the monoclinic Ba2BiO6Ta(010) surface (12.1 Å thick film) was studied in AM05 (remark: doubtful: it includes the strain energy of another functional's geometry), where its surface energy equals 0.74 J/m².

the Ge2MoSi2W(010) surface in Amm2 (7.0 Å thick film) was studied in DFT-PBE, where its surface energy equals 1.89 J/m².

the WC-type NTa(11-20) surface (8.8 Å thick film) was studied in LDA (VWN) (remark: doubtful: it includes the strain energy of another functional's geometry), where its surface energy equals 3.62 J/m².

Within WC, the (010) surface of SnGe4STe4 in Cm (6.3 Å film) (remark: doubtful: it includes the strain energy of another functional's geometry) is found to have a surface energy of 0.42 J/m².

Within DFT-PBE, the (010) surface of In4Sn in C2/m (5.3 Å film) is found to have a surface energy of 0.37 J/m².

Within DFT-PBEsol, the C3Ta2Zr(100) surface in P21/m (11.1 Å thick film) is found to have a surface energy of 3.47 J/m².

the ScSi2V(100) surface in Pmn21 (5.4 Å thick film) was studied in DFT-PBEsol (remark: doubtful: it includes the strain energy of another functional's geometry), where its surface energy equals 1.88 J/m².

Within DFT-r2SCAN, the NiAs-type CrTe(11-20) surface (6.1 Å thick film) (remark: doubtful: it includes the strain energy of another functional's geometry) is found to have a surface energy of 0.52 J/m².

Within PBE+D3, the Al3As2P(11-20) surface in P3m1 (7.9 Å thick film) (remark: doubtful: it includes the strain energy of another functional's geometry) is found to have a surface energy of 0.92 J/m².

the STh(110) surface in Fm-3m (10.0 Å thick film) was studied in DFT-PBEsol, where its surface energy equals 1.45 J/m².

Within SevenNet-l3i5 (machine-learned potential), the Sb2Sn2Ti3(001) surface in C2/m (16.1 Å thick film) is found to have a surface energy of 1.00 J/m².

Within LDA (VWN), the GaSb(100) surface in I-4m2 (8.2 Å thick film) (remark: doubtful: it includes the strain energy of another functional's geometry) is found to have a surface energy of 0.57 J/m².